First-principles data

Compound, Case, Method, Remark, Lower limit of log10 of the uptake rate on H-terminated Si(110) over that on SiO2 (400 °C), Lower limit of log10 of the uptake rate on H-terminated Si(110) over that on SiO2 (500 °C), Lower limit of log10 of the uptake rate on H-terminated Si(110) over that on SiO2 (600 °C), Upper limit of log10 of the uptake rate on H-terminated Si(110) over that on SiO2 (400 °C), Upper limit of log10 of the uptake rate on H-terminated Si(110) over that on SiO2 (500 °C), Upper limit of log10 of the uptake rate on H-terminated Si(110) over that on SiO2 (600 °C)
"Si(110), with one H on each top Si atom versus amorphous SiO2 with 4.1 OH per nm²", "initial uptake of AsH3 with no inhibitor, precursor at 10 Pa", transition-state theory on optB88-vdW//r2SCAN+rVV10 (no better than guessing on published processes), "r2SCAN+rVV10 missed its lab check on sticking probabilities; first steps on ideal surfaces, not a film's selectivity; one patch of a glass that a learned potential made; the limits are for a further step that takes 1 s or no time; the slab has a lower form; this approach missed its lab check on selectivity", 0.4, 0.4, 0.4, 2.3, 2.1, 1.9